Rh₂IrO₆ [No. 136]
functional: r2SCAN
formation energy: -0.98 eV/atom

RhVO4H [P2/m]
functional: r2SCAN
formation energy: -1.64 eV/atom

Mg₂BeTeF₄ [No. 122]
functional: PBE
formation energy: -2.69 eV/atom

MnCoSb2 [P-3m1]
functional: r2SCAN
formation energy: -0.17 eV/atom

BaB₂O₃F₂ [No. 157]
functional: PBE
formation energy: -2.93 eV/atom

BaPtTeO₆ [No. 149]
functional: PBE
formation energy: -1.40 eV/atom

GdCoIr₂B₂ [No. 180]
functional: r2SCAN
formation energy: -0.64 eV/atom

LaCrIrO₆ [No. 149]
functional: r2SCAN
formation energy: -2.12 eV/atom

Mn₂Rh₄PtAlB₂ [No. 127]
functional: r2SCAN
formation energy: -0.65 eV/atom

Sc₅Mg₃Pd₂Cd₂ [No. 216]
functional: r2SCAN
formation energy: -0.43 eV/atom

anhydrous calcium sulfate (CaSO₄) [No. 102], spin polarisation off
functional: r2SCAN
formation energy: -2.17 eV/atom
lab value: CaSO4 (Cmcm): formation enthalpy -1432.7 kJ/mol (298 K)

V₃WMn₈Al₂Si₂ [No. 123]
functional: PBEsol
formation energy: -0.38 eV/atom